* orthorhombic Sc₂AuSe in #63, 197Au Mössbauer spectrum: r2SCAN meta-GGA Au quadrupole splitting -2.82 mm/s, Vzz at the Au nucleus -24.5 ×10²¹ V/m², Au-site field-gradient asymmetry parameter 0.73
* orthorhombic Ca₂IrCuAl in #44, 193Ir Mössbauer spectrum: r2SCAN meta-GGA Ir quadrupole splitting -3.66 mm/s, Vzz at the Ir nucleus -22.2 ×10²¹ V/m², Ir-site field-gradient asymmetry parameter 0.66
* Ca3AgAu2 in Cmmm, 197Au Mössbauer spectrum: r2SCAN meta-GGA Au quadrupole splitting -0.16 mm/s, Vzz at the Au nucleus -1.52 ×10²¹ V/m², Au-site field-gradient asymmetry parameter 0.33
* orthorhombic AgAuAl in #63, 197Au Mössbauer spectrum: r2SCAN meta-GGA Au quadrupole splitting 0.78 mm/s, Vzz at the Au nucleus 6.93 ×10²¹ V/m², Au-site field-gradient asymmetry parameter 0.62
* monoclinic La₄AuO₇ in #12, 197Au Mössbauer spectrum: r2SCAN meta-GGA Au quadrupole splitting 4.85 mm/s, Vzz at the Au nucleus 45.6 ×10²¹ V/m², Au-site field-gradient asymmetry parameter 0.13
* AuScS2 in C2/c, 197Au Mössbauer spectrum: r2SCAN meta-GGA Au quadrupole splitting -4.56 mm/s, Vzz at the Au nucleus -43.0 ×10²¹ V/m², Au-site field-gradient asymmetry parameter 0.06
* tetragonal Hf₂TaIr in #123, 193Ir Mössbauer spectrum: r2SCAN meta-GGA Ir quadrupole splitting -2.91 mm/s, Vzz at the Ir nucleus -18.9 ×10²¹ V/m², Ir-site field-gradient asymmetry parameter 0.00
* rhombohedral Ba₃CdIrO₆ in #167, 193Ir Mössbauer spectrum: r2SCAN meta-GGA Ir quadrupole splitting -4.24 mm/s, Vzz at the Ir nucleus -27.2 ×10²¹ V/m², Ir-site field-gradient asymmetry parameter 0.23